Calculated properties

Task: estimate the r2SCAN+rVV10 with PBEsol's Born charges and ε∞ result for a perovskite SrZrO3 supercell of 8 formula units with 1 Zr replaced by Mg and another 2 by Nb (lowest-energy ordering found, zero-stress cell, space group P-1, pseudocubic lattice parameters a ≤ b ≤ c, single domain at 0 K under fixed strain) (remark: this method missed its lab check).
Answer: min. principal dielectric constant (static) 36.9, second-largest eigenvalue of the total (electronic + ionic) dielectric tensor 39.7 and largest principal zero-frequency dielectric constant 54.7

Task: estimate the r2SCAN+rVV10 with PBEsol's Born charges and ε∞ result for Y-substituted SrZrO3 perovskite (2 Y replacing Zr, 1 O vacancy, 8-f.u. cell) (most stable configuration found, fully relaxed, Pm symmetry, pseudocubic a ≤ b ≤ c, clamped single-domain values at 0 K) (remark: this method missed its lab check; the cell is polar, so this may be a frozen ferroelectric's response).
Answer: min. principal dielectric constant (static) 26.9, second-largest eigenvalue of the total (electronic + ionic) dielectric tensor 29.7 and largest principal zero-frequency dielectric constant 38.5

Task: estimate the PBEsol result for a perovskite SrHfO3 supercell of 8 formula units with 1 Hf replaced by In and another 1 by Ta (lowest-energy ordering found, zero-stress cell, space group P-1, pseudocubic lattice parameters a ≤ b ≤ c, single domain at 0 K under fixed strain) (remark: the same calculation in r2SCAN+rVV10 missed its lab check).
Answer: min. principal dielectric constant (static) 27.5, second-largest eigenvalue of the total (electronic + ionic) dielectric tensor 32.9 and largest principal zero-frequency dielectric constant 34.3

Q: What does LDA give for rutile-type TiO2 with 1 Sc and 1 P substituted on the Ti sublattice per 16-formula-unit cell (lowest arrangement found, stress-free, space group Fmmm, the ideal rutile cell's axes a ≤ b, single domain at 0 K and fixed strain) (remark: the same calculation in r2SCAN+rVV10 missed its lab check; a very soft mode makes the permittivity uncertain along one axis; functionals disagree on whether it's polar; undoped rutile TiO2 comes out much too soft)?
A: The min. principal dielectric constant (static) is 107, the second-largest eigenvalue of the total (electronic + ionic) dielectric tensor is 357 and the largest principal zero-frequency dielectric constant is 410.

Task: estimate the r2SCAN+rVV10 with PBEsol's Born charges and ε∞ result for an anatase TiO2 supercell of 16 formula units with 1 Dy and 1 Ta substituting for Ti (energetically most favorable arrangement found, stress-free cell (P1), referred to ideal anatase axes with a ≤ b, mechanically clamped single-domain response at 0 K) (remark: this method missed its lab check; the cell is polar, so this may be a frozen ferroelectric's response).
Answer: min. principal dielectric constant (static) 25.7, second-largest eigenvalue of the total (electronic + ionic) dielectric tensor 53.6 and largest principal zero-frequency dielectric constant 61.8

Task: estimate the PBEsol result for the 8-formula-unit KTaO3 perovskite supercell with 1 Nb substituted for Ta (T = 0 K, single domain, constant-strain conditions, stress-free R3m geometry, pseudo-cubic c ≥ b ≥ a) (remark: the same calculation in r2SCAN+rVV10 missed its lab check; functionals disagree on whether it's polar; the soft mode is very sensitive to the pseudopotentials; the cell is polar, so this may be a frozen ferroelectric's response).
Answer: min. principal dielectric constant (static) 241, second-largest eigenvalue of the total (electronic + ionic) dielectric tensor 296 and largest principal zero-frequency dielectric constant 296

Task: estimate the PBEsol result for perovskite-type BaTiO3 containing 4 K on Ba sites and 4 Ta on Ti sites per 8 formula units (single special quasi-random cell, stress-free bulk, Cc, pseudocubic a ≤ b ≤ c, single domain, 0 K, fixed strain) (remark: the same calculation in r2SCAN+rVV10 missed its lab check; the cell is polar, so this may be a frozen ferroelectric's response).
Answer: min. principal dielectric constant (static) 68.3, second-largest eigenvalue of the total (electronic + ionic) dielectric tensor 74.6 and largest principal zero-frequency dielectric constant 125

Task: estimate the r2SCAN+rVV10 with PBEsol's Born charges and ε∞ result for perovskite SrTiO3 with 2 Sr replaced by Ba and 2 Ti by Zr in a supercell of 8 formula units (single special quasi-random cell, stress-free bulk, Cc, pseudocubic a ≤ b ≤ c, single domain, 0 K, fixed strain) (remark: this method missed its lab check; the cell is polar, so this may be a frozen ferroelectric's response; omits the quantum motion that keeps real SrTiO3 non-polar).
Answer: min. principal dielectric constant (static) 39.9, second-largest eigenvalue of the total (electronic + ionic) dielectric tensor 80.3 and largest principal zero-frequency dielectric constant 82.6